Calculated properties

We ran HSE06 on an O-vacancy–2H complex near the interface of a GeO2 overlayer on Ge(001) (in the amorphous GeO2, 0.4 Å away from interface 1) (remark: one site in one model; not checked against measurements) and found that its passivation reaction energy (negative if exothermic) exchanging atoms with H2 molecules (Fermi level at mid-gap of Ge) is -0.70 eV.
When the oxygen-vacancy–hydrogen complex near the interface of m-HfO2(001) grown on a-SiO2 (2.5 Å from interface 1, on the monoclinic HfO2 side) is calculated with HISS (remark: one site in one model; the passivant doesn't stay bonded at the defect; its depth differs with its charge; not checked against measurements), the passivation reaction energy (negative if exothermic) exchanging atoms with H2 molecules (Fermi level at mid-gap of monoclinic HfO2) is -0.54 eV.
When substitutional Ti on an Al site with added H near the amorphous Al2O3/amorphous InGaZnO4 interface (in the amorphous Al2O3, 1.3 Å away from interface 1) is calculated with HISS (remark: one site in one model; the passivant doesn't stay bonded at the defect; its depth differs with its charge; not checked against measurements), the passivation reaction energy (negative if exothermic) exchanging atoms with H2 molecules (Fermi level at mid-gap of amorphous InGaZnO4) is -1.86 eV.
We ran r2SCAN on C on O's site with added H near the interface of amorphous SiO2 on amorphous InGaZnO4 (model 2) (in the amorphous InGaZnO4, 3.7 Å away from interface 1) (remark: one site in one model; includes a wider rearrangement of the stack; an unsure charge correction; the passivant doesn't stay bonded at the defect; its depth differs with its charge; not checked against measurements) and found that its passivation reaction energy (negative if exothermic) exchanging atoms with H2 molecules (Fermi level at mid-gap of amorphous InGaZnO4) is -0.74 eV.
We ran HSE06 on W on Ga's site with added H near the interface of amorphous Al2O3 on β-Ga2O3(-201) (depth 0.3 Å in β-Ga2O3 (from interface 1)) (remark: one site in one model; the passivant doesn't stay bonded at the defect; not checked against measurements) and found that its passivation reaction energy (negative if exothermic) exchanging atoms with H2 molecules (Fermi level at mid-gap of β-Ga2O3) is -0.88 eV.
We ran r2SCAN on a C dangling bond (backed by three C) with added H near the interface of SiO2 on diamond(111) (0.9 Å into the diamond from interface 2) (remark: one site in one model; a lower structure may be missing; not checked against measurements) and found that its passivation reaction energy (negative if exothermic) exchanging atoms with H2 molecules (Fermi level at mid-gap of diamond) is -2.14 eV.